Computed values

[r2SCAN+D3(BJ)] Al2Si2P3Br3 in #157: harmonic mean of the directional hole effective masses = 1.357 m0
[SOGGA] In7Pd3 in #229, Hf at the In position (7-fold site), 1 of 28 replaced: electronic DOS in a window of about ±0.4 eV centered on the Fermi energy = 0.268 states/eV per atom
[LC-ωPBE] NaLiSn2Br6 in R3, neutral Li-on-Sn antisite (site 1 of 2), 30-atom cell: calculated energy of the lowest unoccupied state relative to the highest occupied state = 4.526 eV
[rev-vdW-DF2] YLaSbO2 in #107, neutral vacant Sb site, relative to the pure elements, supercell of 25 atoms (remark: doubtful: it includes the strain energy of another functional's geometry): E_f = 1.46 eV
[GGA-PBEsol] Co5V in #65 (remark: doubtful): magnetic moment per atom = 0.79 Bohr magnetons per atom
[r²SCAN] B4 MgSe, Ir at the Mg position, 6.25% Ir-doped: net spin magnetization integrated over the cell = 3 Bohr magnetons, maximum atom-resolved spin moment = 1.730 Bohr magnetons
[r²SCAN] Ga8P3As5 in #3, neutral P-on-As antisite defect (site 2 of 3), 32-atom supercell: mean outward displacement of first-shell atoms from the defect site = -0.063 Å, maximum atomic displacement in the host lattice = 0.066 Å
[HSE] ZrInAgTe3 in #2, P at the Te position (3-fold site), 1 of 18 replaced (remark: doubtful: it includes the strain energy of another functional's geometry): substitution energy = 0.83 eV
[BEEF-vdW] Sn2Al2Ba3 in #71, (100) surface plane, film thickness 11.4 Å: calculated band gap = 0.00 eV
[r²SCAN] Pt3Hf2Mg2 in #166: electronic DOS in a window of about ±0.4 eV centered on the Fermi energy = 0.413 states/eV per atom
[PET-MAD-S 1.6 (machine-learned potential)] Nb2ZnAl3 in P63/mmc: atomic volume = 15.4 Å3/atom
[GGA-PBEsol] ZnTi2N, (10-10)-oriented film, thickness ≈ 13 Å, Zr substituted for the outermost Ti: vacuum work function = 3.83 eV
[vdW-DF] Si5C7 in #6, neutral vacant Si site (site 4 of 5), in the silicon-rich limit, using a cell of 24 atoms (remark: doubtful: it includes the strain energy of another functional's geometry): E_f = 2.58 eV
[HSE] Hf5N4 in #87, (100) surface plane, film thickness 3.5 Å (remark: doubtful): vacuum work function = 2.59 eV
[GGA-PBEsol] Sn4PSe3 in #139, (100) surface plane, film thickness 8.7 Å: vacuum work function = 4.33 eV
[GGA-PBEsol] Al2Ga5ScN8 in #8, Sn at the Ga position (site 5 of 5), 1 of 10 replaced: substitution energy = 2.91 eV